Simulation summary

According to LDA on r2SCAN+rVV10 geometries, a Pca2_1 Hf<sub>0.5</sub>Zr<sub>0.5</sub>O<sub>2</sub>(001) ferroelectric capacitor with Si-terminated CoSi<sub>2</sub>(001) electrodes under short-circuit boundary conditions (8 cation planes thick, ordered alloy, fluorite-type CoSi2 strained to fit the film, abrupt single-domain model, polarization counted from cubic fluorite, with 1/2 F added for each outermost cation at its top interface, polarized away from the top interface) (remark: not checked against measurements; the electrode is strained by up to 5.1%; an electrode reconstructed; includes any change in the interface's reconstruction) has an energy change from the stoichiometric interface (relative to F2 at 0 K, uncorrected) of -4.43 eV per F added.

At the r²SCAN level, an O atom (bonded to 4 Zn; 3.94 Å from the defect) at an O vacancy holding two H (charge 0; as two H on metals; the missing O was bonded to 2 In and 2 Zn; nearest metals Zn at 1.9 Å, In at 2.2 Å, In at 2.5 Å, Zn at 2.7 Å and Zn at 3.6 Å) in amorphous ternary oxide containing indium and zinc in a mole ratio of 1 to 5 (remark: not checked against measurements; a learned potential made the glass; with the core hole its sign may differ) shows an initial-state ΔBE(O 1s) vs. the O mean in the defect-free film of -0.08 eV and an O 1s binding energy shift without final-state effects, relative to the same atom in the absence of the defect of 0.28 eV.

According to DD-PBE0 on HSE06 geometries, C on O's site next to Cl on O's site in monoclinic ZrO2 [P21/c] (charge 0, spin 1/2, on the O site with 4 Zr at a mean 2.21 Å and the O site with 3 Zr at a mean 2.09 Å, about C1 symmetry, nucleus: Cl with 3 Zr at 2.43 to 2.58 Å, 1 C at 2.49 Å and 3 O at 2.67 to 2.78 Å, part of the defect, 2.49 Å from the atom with the most spin) (remark: this charge is never the stable one; the isotropic part lacks core polarization) has a ³⁵Cl isotropic hyperfine coupling constant of 66.7 MHz and an anisotropic HFCC b for ³⁵Cl (A∥ = a<sub>iso</sub> + 2b) of 15.6 MHz.

According to r2SCAN on HSE06 geometries, the complex formed by B on a lattice site and a Ni interstitial (B<sub>Si</sub>–Ni<sub>i</sub>) in silicon-I (charge 0, spin 1/2, about Cs symmetry, nucleus: Si with 4 Si at 2.36 to 2.40 Å and 1 Ni at 2.77 Å, 2.77 Å from the atom with the most spin) (remark: another electronic state than HSE06's; the isotropic part lacks core polarization) has a ²⁹Si isotropic hyperfine coupling constant of -2.74 MHz and an anisotropic ²⁹Si hyperfine constant b (A∥ = a + 2b) of -1.87 MHz.

According to r²SCAN, an O atom (bonded to 1 In and 2 Zn at 1.92 to 2.08 Å) in amorphous In-Zn oxide (In:Zn = 1:2) (defect-free, quenched sample 4) (remark: such values missed their lab check; a learned potential made the glass) has a ¹⁷O quadrupole coupling C_Q (eQV_zz/h) of 4.57 MHz and an asymmetry parameter of the nuclear quadrupole interaction of 0.34.

At the LAK ΔSCF on r2SCAN geometries level, an O atom (neighbours Ga at 1.87 Å (which has 5 O), In at 1.99 Å (5 O), In at 2.17 Å (6 O); 2.56 Å from the defect) at an O vacancy (charge +2; the missing O was bonded to 2 In and 2 Ga; nearest metals In at 2.2 Å, Ga at 2.3 Å, Ga at 2.4 Å, In at 2.7 Å and Ga at 3.3 Å) in InGaZnO<sub>4</sub> in the amorphous phase (remark: not checked against measurements; a learned potential made the glass; without the cell's charged background, about 0.2 eV higher per unit of positive charge) shows a ΔE<sub>B</sub>(O 1s) with respect to the pristine-film O average of -0.23 eV.

According to ωB97M-V/SMD//B3LYP-D4, TS2 of the aqueous SiF<sub>3</sub>-NHBH<sub>2</sub> + HF + H<sub>3</sub>O⁺ reaction (Si–N cleavage, cluster model of SiBN) (3 further explicit waters, etchant at 1 mol/L, its parts already together, associative path; at this point: H transfer) has a Wiberg bond index of the Si–N bond to the leaving group of 0.56, a q<sub>IAO</sub>(central Si) of 2.06 e and a q<sub>IAO</sub>(leaving N) of -0.92 e.

At the GGA-PBEsol level, an α-In2Se3-type monolayer of In2Se2Te (Se-In-Se-In-Te from the bottom) (the polar form is the one with its fourfold metal below, in the reversed form with its fourfold metal above, on the polar form's lattice) (remark: not checked against measurements) shows a valence-band maximum (VBM) vs. vacuum above the slab of -5.033 eV and a conduction band edge E<sub>c</sub> relative to the vacuum level on the upper side of -3.690 eV.